Calculations on the (112) surface of Y3Pd2Zn9 [Immm] with r2SCAN yield a surface energy of 1.38 J/m2.

Calculations on trigonal SnZr2O6 [P-31m] with B3LYP yield a volume of 12.6 Å³/atom.

Calculations on orthorhombic Cr3SiB4 [Pmmm] (wavelength: 633, thickness: 10) with PBEsol yield a least plasma energy over polarisations of 3.03 eV, a ratio of the second-greatest to the greatest of the three principal plasma energies of 0.89, a reflectance at 633 nm of 58 %, a plasmonic quality −ε1/ε2 at 633 nm of 0.00, a lightness L* of 80 and a redness a* of -3.

Calculations on monoclinic Mo2ZnO7 [P21] with r2SCAN yield an electronic permittivity of 3.13, a lowest optical vibration at Γ of 21 cm⁻¹, a highest vibration at Γ, with the longitudinal shift of 996 cm⁻¹ and a mean frequency of the polar vibrations of 107 cm⁻¹.